Nb3WSe8 (space group Cm); r2SCAN+rVV10; distance between the nearest tungsten and selenium atoms: 2.53 Å; distance between the nearest niobium and selenium atoms: 2.57 Å
tetragonal intermetallic BaCaGa (space group I4mm); DFT-r2SCAN; distance between the nearest calcium and gallium atoms: 3.15 Å; distance between the nearest barium and gallium atoms: 3.50 Å
hexagonal intermetallic MnSn (space group P6/mmm); DFT-r2SCAN; shortest Mn–Mn bond length: 2.76 Å; distance between the nearest manganese and tin atoms: 2.76 Å
Ba2YV3O11 (space group P21/c); DFT-r2SCAN; distance between the nearest vanadium and oxygen atoms: 1.66 Å; distance between the nearest yttrium and oxygen atoms: 2.23 Å; distance between the nearest barium and oxygen atoms: 2.72 Å
SrGeF6 (space group Fm-3m); DFT-r2SCAN; distance between the nearest germanium and fluorine atoms: 1.80 Å; distance between the nearest strontium and fluorine atoms: 2.41 Å
rhombohedral cesium strontium copper hydride Cs<sub>2</sub>SrCu<sub>2</sub>H<sub>6</sub> (space group R-3m); DFT-r2SCAN; distance between the nearest copper and hydrogen atoms: 1.61 Å; distance between the nearest strontium and hydrogen atoms: 2.45 Å; distance between the nearest cesium and hydrogen atoms: 3.16 Å
orthorhombic radium copper oxide RaCu<sub>3</sub>O<sub>4</sub> (space group Cmmm); r2SCAN+U; distance between the nearest copper and oxygen atoms: 1.92 Å; distance between the nearest radium and oxygen atoms: 2.89 Å
monoclinic indium plutonium bromide InPuBr<sub>4</sub> (space group C2/c); r2SCAN+rVV10; distance between the nearest plutonium and bromine atoms: 2.81 Å; distance between the nearest indium and bromine atoms: 3.19 Å
monoclinic BaNbO<sub>6</sub>As (space group P2<sub>1</sub>/c); DFT-r2SCAN; distance between the nearest arsenic and oxygen atoms: 1.65 Å; distance between the nearest niobium and oxygen atoms: 1.78 Å; distance between the nearest barium and oxygen atoms: 2.63 Å
orthorhombic TiCdGdSbO<sub>7</sub> (space group Imma); DFT-r2SCAN; distance between the nearest titanium and oxygen atoms: 1.94 Å; distance between the nearest antimony and oxygen atoms: 1.96 Å; distance between the nearest cadmium and oxygen atoms: 2.19 Å; distance between the nearest gadolinium and oxygen atoms: 2.25 Å
tetragonal intermetallic YScPdZn (space group P4mm); DFT-r2SCAN; distance between the nearest scandium and palladium atoms: 2.83 Å; distance between the nearest scandium and zinc atoms: 2.87 Å; distance between the nearest yttrium and palladium atoms: 3.07 Å
tetragonal barium magnesium indium germanide Ba<sub>2</sub>MgIn<sub>3</sub>Ge<sub>4</sub> (space group P-4m2); DFT-r2SCAN; distance between the nearest indium and germanium atoms: 2.71 Å; distance between the nearest magnesium and germanium atoms: 2.83 Å; distance between the nearest barium and germanium atoms: 3.55 Å
monoclinic Y<sub>6</sub>As<sub>2</sub>Te<sub>3</sub>S (space group C2/m); r2SCAN+rVV10; distance between the nearest yttrium and sulfur atoms: 2.76 Å; distance between the nearest yttrium and arsenic atoms: 2.84 Å; distance between the nearest yttrium and tellurium atoms: 3.09 Å
CeB2O4F (space group Pbca); r2SCAN+U; distance between the nearest boron and oxygen atoms: 1.32 Å; distance between the nearest cerium and fluorine atoms: 2.34 Å
triclinic chromium niobium fluoride CrNbF<sub>6</sub> (space group P-1); r2SCAN+U; distance between the nearest niobium and fluorine atoms: 1.91 Å; distance between the nearest chromium and fluorine atoms: 1.99 Å
tetragonal intermetallic Mn<sub>2</sub>Ni<sub>9</sub>In (space group P4/mmm); DFT-r2SCAN; shortest Ni–Ni bond length: 2.49 Å; distance between the nearest manganese and nickel atoms: 2.50 Å; distance between the nearest nickel and indium atoms: 2.55 Å
tetragonal lithium copper fluoride Li<sub>2</sub>CuF<sub>4</sub> (space group P4<sub>1</sub>22); r2SCAN+U; distance between the nearest lithium and fluorine atoms: 1.89 Å; distance between the nearest copper and fluorine atoms: 1.92 Å
orthorhombic intermetallic YPtZn<sub>2</sub>Ga (space group Imm2); DFT-r2SCAN; distance between the nearest platinum and zinc atoms: 2.49 Å; shortest Zn–Zn bond length: 2.53 Å; distance between the nearest platinum and gallium atoms: 2.57 Å; distance between the nearest yttrium and platinum atoms: 3.05 Å
monoclinic C<sub>15</sub>H<sub>16</sub>N<sub>2</sub>O (space group Cc); r2SCAN+rVV10; distance between the nearest hydrogen and nitrogen atoms: 1.02 Å; distance between the nearest carbon and hydrogen atoms: 1.08 Å; distance between the nearest carbon and oxygen atoms: 1.23 Å; distance between the nearest carbon and nitrogen atoms: 1.34 Å; shortest C–C bond length: 1.37 Å
rhombohedral RhBa<sub>2</sub>TeO<sub>6</sub> (space group R-3m); DFT-r2SCAN; distance between the nearest tellurium and oxygen atoms: 1.95 Å; distance between the nearest rhodium and oxygen atoms: 2.04 Å; distance between the nearest barium and oxygen atoms: 2.92 Å
tetragonal barium iron americium oxide BaFe<sub>2</sub>AmO<sub>5</sub> (space group P4/mmm); r2SCAN+U; distance between the nearest iron and oxygen atoms: 2.01 Å; distance between the nearest americium and oxygen atoms: 2.47 Å; distance between the nearest barium and oxygen atoms: 2.80 Å
(H3O)2SnF6·2H2O (space group P21/c); r2SCAN+rVV10; distance between the nearest oxygen and hydrogen atoms: 0.98 Å; distance between the nearest hydrogen and fluorine atoms: 1.56 Å; distance between the nearest tin and fluorine atoms: 1.95 Å
GdAgS2 (space group P41212); DFT-r2SCAN; distance between the nearest silver and sulfur atoms: 2.49 Å; distance between the nearest gadolinium and sulfur atoms: 2.76 Å
rhombohedral potassium gold arsenide K<sub>3</sub>Au<sub>3</sub>As<sub>2</sub> (space group R-3m); r2SCAN+rVV10; distance between the nearest gold and arsenic atoms: 2.51 Å; distance between the nearest potassium and arsenic atoms: 3.23 Å; distance between the nearest potassium and gold atoms: 3.48 Å